[AM05] MnCdSe2 [Pm, No. 6]: mean electron mass = 0.14 m_e
[RPBE] Ba2ZrTiO6 [P4/mmm]: mean electron mass = 0.73 m_e
[r2SCAN+D4] Mg5Se2Te3 [Cm]: mean electron mass = 0.21 m_e
[DFT-PBEsol] AlGaIn2P4 [R3m, No. 160], using the In2GaAlAs4 cell parameters: mean electron mass = 0.04 m_e
[DFT-PBEsol] AlTaO4 (aluminum tantalate) [Cmmm, No. 65]: mean electron mass = 0.82 m_e
[revPBE] GaP (gallium phosphide), biaxially strained by +2% in the (110) plane, cell otherwise fixed: mean electron mass = 0.20 m_e; vs expt.: unstrained GaP (zincblende, F-43m): electron mass = 0.35 m_e
[TPSS] NbHf2AlO8 [I-4, No. 82]: mean electron mass = 1.47 m_e
[DFT-PBEsol] Sc3InN4 [I4/mmm, No. 139]: mean electron mass = 0.28 m_e
[BLYP+D3] AlGa3N4 [P3m1, No. 156], -0.5% isotropic strain within the (10-10) plane: mean electron mass = 0.22 m_e
[DFT-PBE] MgGeSb2 [Pna21, No. 33], -1% isotropic strain within the (001) plane: mean electron mass = 0.05 m_e
[DFT-r2SCAN] SnTiS4 [P3m1, No. 156]: mean electron mass = 0.90 m_e
[DFT-PBE] Sc2Ga2SiO8 [C2/m]: mean electron mass = 0.45 m_e
[DFT-PBEsol] Al2In4P5Sb [Pm, No. 6], [001] axis strained uniaxially by -1.5%: mean electron mass = 0.09 m_e
[DFT-PBE] HfTi3O8 [C2/m] (remark: doubtful): mean electron mass = 0.97 m_e
[DFT-PBEsol] Zn7HgSe4S4 [Pm, No. 6], +2% isotropic strain within the (001) plane: mean electron mass = 0.11 m_e
[vdW-DF-C09] Cd4HgSe5 [Cm]: mean electron mass = 0.03 m_e
[DFT-PBE] Ge3Si3N8 [P-6]: mean electron mass = 0.36 m_e
[LAK] tungstenite (tungsten disulfide) [P63/mmc, No. 194], [11-20] axis strained uniaxially by -2.25% (remark: doubtful): mean electron mass = 0.53 m_e
[DFT-PBE] SnSi7C8 [P3m1]: mean electron mass = 0.39 m_e
[mBJ] Sn2Ge2SSe3 [Pm, No. 6], +3.6% shear, axes [010] and [001]: mean electron mass = 0.24 m_e
[DFT-PBEsol] orthorhombic BTO, +0.75% isotropic strain within the (010) plane: mean electron mass = 0.71 m_e; vs expt.: BaTiO3 (P4mm): electron mass = 6.5 m_e (n-type)
[DFT-PBEsol] GaInCdSe4 [I-4, No. 82], -3% isotropic strain within the (110) plane: mean electron mass = 0.10 m_e
[DFT-PBE] ZnPbS2 [R3m, No. 160]: mean electron mass = 0.52 m_e
[vdW-DF-cx] BaPbHf2O6 [P4/mmm] (remark: doubtful): mean electron mass = 0.85 m_e